Calculated properties

Crystal, Space group, Case, expt., Method, Calculated band gap [eV]
beta-silicon nitride, P6₃/m, -, Si3N4 (amorphous): band gap = 5.0 eV (298 K), GGA-PBE, 4.19
Sn₂CuAuPd(112̄0) surface, P3m1, 6.7 Å thick layer, -, r²SCAN, 0.00
ordered Hg₀.₅Zn₀.₅Se₀.₅Te₀.₅(112̄0) surface, R3m, 6.6 Å thick layer, -, GGA-PBE, 1.16
cadmium iodide (CdI₂), R3̄m, "sheet, layer number N = 1", bulk CdI2 (phase not stated): band gap = 3.1 eV (bulk), PBE+D3(BJ), 2.43
ReNbSi(101̄0) surface, P6̄2m, 17.8 Å thick layer, "bulk ReNbSi (phase not stated): band gap = 0 eV (a metal, no gap)", GGA-PBEsol, 0.00
VWSe₂S₂, -, sheet, -, GGA-PBE, 0.00
ordered CdAl₂Se₃.₅S₀.₅, R3m, -, -, HSE06@PBE, 2.53
InHg₂(100) surface, I4/mmm, 3.7 Å thick layer, -, PBE+D3, 0.00
ordered ZnS₀.₅Te₀.₅, P3m1, -, ZnS0.5Te0.5 (alloy): band gap = 2.36 eV, PBE+D3, 0.33
zincblende mercury selenide(110) surface, -, 11.1 Å thick layer, bulk HgSe (F-43m): band gap = 0.0 eV (zero-gap material), GGA-PBE, 0.31
Sc2In3AlN6, -, "(010) film, about 10 Å thick (on the ordered crystal's own axes), with As for the outermost N", -, GGA-PBEsol, 0.00
rhombohedral BaTiO3, R3m, -, "BaTiO3 (perovskite): band gap = 3.2 eV (approximate, undoped)", GGA-PBE, 2.55